Computed values

AlZr<sub>3</sub> (Pmmn, #59); r2SCAN; ε<sub>2</sub>^inter(0.5 eV) 80; ε<sub>2</sub>^inter(0.75 eV) 56; ε<sub>2</sub>^inter(1 eV) 44; ε<sub>2</sub>^inter(1.25 eV) 39; ε<sub>2</sub>^inter(1.5 eV) 29; ε<sub>2</sub>^inter(2 eV) 26
ordered Mg<sub>0.2</sub>Zn<sub>0.8</sub>Cu<sub>3</sub> (P4/mmm, #123); r2SCAN; ε<sub>2</sub>^inter(3 eV) 8.2; ε<sub>2</sub>^inter(5 eV) 6.0
Pd<sub>2</sub>LaSbAs (P4/nmm, #129); r2SCAN; ε<sub>2</sub>^inter(3 eV) 11; ε<sub>2</sub>^inter(5 eV) 7.7
La2Cu2Sn3 (Cmcm); r2SCAN; ε<sub>2</sub>^inter(0.5 eV) 44; ε<sub>2</sub>^inter(0.75 eV) 28; ε<sub>2</sub>^inter(1 eV) 21; ε<sub>2</sub>^inter(1.25 eV) 24; ε<sub>2</sub>^inter(1.5 eV) 24; ε<sub>2</sub>^inter(2 eV) 22
Ga<sub>4</sub>Pt<sub>2</sub>Sr<sub>3</sub> (C2/m, #12); r2SCAN; ε<sub>2</sub>^inter(0.5 eV) 74; ε<sub>2</sub>^inter(0.75 eV) 31; ε<sub>2</sub>^inter(1 eV) 19; ε<sub>2</sub>^inter(1.25 eV) 18; ε<sub>2</sub>^inter(1.5 eV) 20; ε<sub>2</sub>^inter(2 eV) 11
Sc<sub>2</sub>GeAs (Cmcm, #63); r2SCAN; ε<sub>2</sub>^inter(3 eV) 14; ε<sub>2</sub>^inter(5 eV) 9.1
PdNF (P-1); r²SCAN+rVV10; ε<sub>2</sub>^inter(0.5 eV) 6.1; ε<sub>2</sub>^inter(0.75 eV) 4.8; ε<sub>2</sub>^inter(1 eV) 4.9; ε<sub>2</sub>^inter(1.25 eV) 2.5; ε<sub>2</sub>^inter(1.5 eV) 1.9; ε<sub>2</sub>^inter(2 eV) 1.8
Pd<sub>2</sub>BaGe<sub>2</sub> (I4/mmm, #139); r2SCAN; ε<sub>2</sub>^inter(0.5 eV) 18; ε<sub>2</sub>^inter(0.75 eV) 12; ε<sub>2</sub>^inter(1 eV) 10; ε<sub>2</sub>^inter(1.25 eV) 13; ε<sub>2</sub>^inter(1.5 eV) 21; ε<sub>2</sub>^inter(2 eV) 15
NpOS (P4/nmm, #129); r2SCAN; ε<sub>2</sub>^inter(0.5 eV) 5.4; ε<sub>2</sub>^inter(0.75 eV) 5.0; ε<sub>2</sub>^inter(1 eV) 4.7; ε<sub>2</sub>^inter(1.25 eV) 5.0; ε<sub>2</sub>^inter(1.5 eV) 6.5; ε<sub>2</sub>^inter(2 eV) 5.6
Al<sub>7</sub>Ga<sub>4</sub>Ag (P-3m1, #164); r2SCAN; ε<sub>2</sub>^inter(0.5 eV) 278; ε<sub>2</sub>^inter(0.75 eV) 139; ε<sub>2</sub>^inter(1 eV) 83; ε<sub>2</sub>^inter(1.25 eV) 58; ε<sub>2</sub>^inter(1.5 eV) 40; ε<sub>2</sub>^inter(2 eV) 20
AlZn (R-3m, #166); r2SCAN; ε<sub>2</sub>^inter(0.5 eV) 115; ε<sub>2</sub>^inter(0.75 eV) 72; ε<sub>2</sub>^inter(1 eV) 49; ε<sub>2</sub>^inter(1.25 eV) 40; ε<sub>2</sub>^inter(1.5 eV) 43; ε<sub>2</sub>^inter(2 eV) 32
Ga<sub>2</sub>Ni<sub>2</sub>ScY (P-3m1, #164); r2SCAN; ε<sub>2</sub>^inter(3 eV) 11; ε<sub>2</sub>^inter(5 eV) 8.1
Zn<sub>7</sub>Mo (Fm-3m, #225); r2SCAN; ε<sub>2</sub>^inter(3 eV) 27; ε<sub>2</sub>^inter(5 eV) 7.8
Ti5Sn (P-62m); r2SCAN; ε<sub>2</sub>^inter(3 eV) 15; ε<sub>2</sub>^inter(5 eV) 6.5
Ga<sub>3</sub>AuAg<sub>4</sub>Sr<sub>2</sub> (P-4m2, #115); r2SCAN; ε<sub>2</sub>^inter(0.5 eV) 79; ε<sub>2</sub>^inter(0.75 eV) 54; ε<sub>2</sub>^inter(1 eV) 36; ε<sub>2</sub>^inter(1.25 eV) 28; ε<sub>2</sub>^inter(1.5 eV) 19; ε<sub>2</sub>^inter(2 eV) 11
NbNi2Ru (P4/mmm); r2SCAN; ε<sub>2</sub>^inter(3 eV) 25; ε<sub>2</sub>^inter(5 eV) 10
Hf2MnPd (P4/mmm); r2SCAN; ε<sub>2</sub>^inter(3 eV) 19; ε<sub>2</sub>^inter(5 eV) 11
GaRh2Se4 (Fd-3m); r2SCAN; ε<sub>2</sub>^inter(0.5 eV) 16; ε<sub>2</sub>^inter(0.75 eV) 13; ε<sub>2</sub>^inter(1 eV) 13; ε<sub>2</sub>^inter(1.25 eV) 12; ε<sub>2</sub>^inter(1.5 eV) 14; ε<sub>2</sub>^inter(2 eV) 11
AuBa<sub>2</sub>Si<sub>2</sub> (C2/m, #12); r2SCAN; ε<sub>2</sub>^inter(3 eV) 10; ε<sub>2</sub>^inter(5 eV) 6.4
RhNbB<sub>3</sub> (Cmcm, #63); r2SCAN; ε<sub>2</sub>^inter(3 eV) 17; ε<sub>2</sub>^inter(5 eV) 9.7
RaInSb (Pnma); r²SCAN+rVV10; ε<sub>2</sub>^inter(3 eV) 13; ε<sub>2</sub>^inter(5 eV) 6.1
ThAgSn (P63/mmc); r2SCAN; ε<sub>2</sub>^inter(0.5 eV) 22; ε<sub>2</sub>^inter(0.75 eV) 24; ε<sub>2</sub>^inter(1 eV) 43; ε<sub>2</sub>^inter(1.25 eV) 33; ε<sub>2</sub>^inter(1.5 eV) 23; ε<sub>2</sub>^inter(2 eV) 21
U4Re7Si6 (Im-3m); r2SCAN; ε<sub>2</sub>^inter(0.5 eV) 25; ε<sub>2</sub>^inter(0.75 eV) 36; ε<sub>2</sub>^inter(1 eV) 36; ε<sub>2</sub>^inter(1.25 eV) 39; ε<sub>2</sub>^inter(1.5 eV) 40; ε<sub>2</sub>^inter(2 eV) 32
Sc6FeIn2 (P-62m); r2SCAN; ε<sub>2</sub>^inter(3 eV) 11; ε<sub>2</sub>^inter(5 eV) 5.5